First-principles data

Compound; Space group; Theory; Result
V8W; No. 139; r²SCAN; "V-3d N(EF) per eV per V atom 1.21; W-5d N(EF) per eV per W atom 0.55"
AgLa2Pt4Si3; No. 115; r²SCAN; "La-5d N(EF) per eV per La atom 0.49; La-4f N(EF) per eV per La atom 0.062; Pt-5d N(EF) per eV per Pt atom 0.27; Ag-4d N(EF) per eV per Ag atom 0.058; Si-3p N(EF) per eV per Si atom 0.37"
SrNi6Cu6; Immm; r²SCAN; "Sr-4d N(EF) per eV per Sr atom 0.17; Ni-3d N(EF) per eV per Ni atom 0.97; Cu-3d N(EF) per eV per Cu atom 0.13"
GeRh5Ti6; No. 71; r²SCAN; "Ti-3d N(EF) per eV per Ti atom 1.01; Rh-4d N(EF) per eV per Rh atom 0.37; Ge-4s N(EF) per eV per Ge atom 0.028; Ge-4p N(EF) per eV per Ge atom 0.14"
HfZrB4; P6/mmm; r²SCAN; "Hf-5d N(EF) per eV per Hf atom 0.17; Zr-4d N(EF) per eV per Zr atom 0.21; B-2p N(EF) per eV per B atom 0.034"
As2PuTc4; No. 65; r²SCAN; "Pu-6d N(EF) per eV per Pu atom 0.12; Pu-5f N(EF) per eV per Pu atom 0.47; Tc-4d N(EF) per eV per Tc atom 0.27; As-4s N(EF) per eV per As atom 0.004; As-4p N(EF) per eV per As atom 0.034"
Mg2NiGa2; C2/m; r²SCAN; "Ni-3d N(EF) per eV per Ni atom 0.38; Ga-4s N(EF) per eV per Ga atom 0.059; Ga-4p N(EF) per eV per Ga atom 0.48"
AgMg7; No. 225; r²SCAN; Ag-4d N(EF) per eV per Ag atom 0.040
AgAlCuZr; No. 216; r²SCAN; "Zr-4d N(EF) per eV per Zr atom 0.73; Cu-3d N(EF) per eV per Cu atom 0.073; Ag-4d N(EF) per eV per Ag atom 0.061; Al-3p N(EF) per eV per Al atom 0.20"
Cu2LaPSi; No. 107; r²SCAN; "La-5d N(EF) per eV per La atom 0.30; La-4f N(EF) per eV per La atom 0.094; Cu-3d N(EF) per eV per Cu atom 0.064; Si-3p N(EF) per eV per Si atom 0.21; P-3p N(EF) per eV per P atom 0.12"
RhCu2Au; P4/mmm; r²SCAN; "Rh-4d N(EF) per eV per Rh atom 1.89; Cu-3d N(EF) per eV per Cu atom 0.31; Au-5d N(EF) per eV per Au atom 0.064"
Mn7W6; No. 166; r²SCAN; "W-5d N(EF) per eV per W atom 0.63; Mn-3d N(EF) per eV per Mn atom 0.66"
BiCu4Sr; No. 216; r²SCAN; "Sr-4d N(EF) per eV per Sr atom 0.14; Cu-3d N(EF) per eV per Cu atom 0.046; Bi-6s N(EF) per eV per Bi atom 0.080; Bi-6p N(EF) per eV per Bi atom 0.37"
Ca2LaNi2; No. 15; r²SCAN; "Ca-3d N(EF) per eV per Ca atom 0.42; La-5d N(EF) per eV per La atom 0.94; La-4f N(EF) per eV per La atom 0.060; Ni-3d N(EF) per eV per Ni atom 0.40"
FePd8Pt2; No. 12; r²SCAN; "Fe-3d N(EF) per eV per Fe atom 0.39; Pd-4d N(EF) per eV per Pd atom 0.88; Pt-5d N(EF) per eV per Pt atom 1.21"
Nb5W4; I4/mmm; r²SCAN; "Nb-4d N(EF) per eV per Nb atom 0.64; W-5d N(EF) per eV per W atom 0.51"
Cu3PdTi8; No. 123; r²SCAN; "Ti-3d N(EF) per eV per Ti atom 0.38; Pd-4d N(EF) per eV per Pd atom 0.18; Cu-3d N(EF) per eV per Cu atom 0.053"
NiS5Y7; No. 63; r²SCAN; "Y-4d N(EF) per eV per Y atom 0.66; Ni-3d N(EF) per eV per Ni atom 0.42; S-3p N(EF) per eV per S atom 0.068"
Pt2Sc; No. 141; r²SCAN; "Sc-3d N(EF) per eV per Sc atom 0.28; Pt-5d N(EF) per eV per Pt atom 0.24"
Ti2CrIr; P4/mmm; r²SCAN; "Ti-3d N(EF) per eV per Ti atom 0.41; Cr-3d N(EF) per eV per Cr atom 0.61; Ir-5d N(EF) per eV per Ir atom 0.15"
IrMg4Pd3; No. 123; r²SCAN; "Ir-5d N(EF) per eV per Ir atom 0.20; Pd-4d N(EF) per eV per Pd atom 0.13"
Sr4YTi5O15; C2/m; r2SCAN+U; "Sr-4d N(EF) per eV per Sr atom 0.023; Y-4d N(EF) per eV per Y atom 0.052; Ti-3d N(EF) per eV per Ti atom 0.70; O-2p N(EF) per eV per O atom 0.013"
PdTi4Zn3; No. 51; r²SCAN; "Ti-3d N(EF) per eV per Ti atom 0.98; Pd-4d N(EF) per eV per Pd atom 0.28; Zn-3d N(EF) per eV per Zn atom 0.017"
CrIr6Ni5; No. 12; r²SCAN; "Cr-3d N(EF) per eV per Cr atom 1.25; Ni-3d N(EF) per eV per Ni atom 0.86; Ir-5d N(EF) per eV per Ir atom 0.98"
Cr2Mo; No. 227; r²SCAN; "Mo-4d N(EF) per eV per Mo atom 1.63; Cr-3d N(EF) per eV per Cr atom 1.14"
CaLi2; No. 227; r²SCAN; Ca-3d N(EF) per eV per Ca atom 0.80
Mg4MnN8Ta3; No. 166; r²SCAN; "Mn-3d N(EF) per eV per Mn atom 0.88; Ta-5d N(EF) per eV per Ta atom 0.69; N-2p N(EF) per eV per N atom 0.19"
Ca2Mn2Zn15; No. 166; r²SCAN; "Ca-3d N(EF) per eV per Ca atom 0.60; Mn-3d N(EF) per eV per Mn atom 0.64; Zn-3d N(EF) per eV per Zn atom 0.008"
AlMg2PdPt2Zr3; No. 38; r²SCAN; "Zr-4d N(EF) per eV per Zr atom 0.90; Pd-4d N(EF) per eV per Pd atom 0.15; Pt-5d N(EF) per eV per Pt atom 0.17; Al-3p N(EF) per eV per Al atom 0.48"
Co5Mg2P3; No. 36; r²SCAN; "Co-3d N(EF) per eV per Co atom 0.42; P-3p N(EF) per eV per P atom 0.16"
Ca3Ga3Al; C2/m; r²SCAN; "Ca-3d N(EF) per eV per Ca atom 0.40; Ga-4s N(EF) per eV per Ga atom 0.031; Ga-4p N(EF) per eV per Ga atom 0.60; Al-3p N(EF) per eV per Al atom 0.20"
HfNTiZr2; No. 123; r²SCAN; "Hf-5d N(EF) per eV per Hf atom 0.40; Zr-4d N(EF) per eV per Zr atom 0.43; Ti-3d N(EF) per eV per Ti atom 1.02; N-2p N(EF) per eV per N atom 0.026"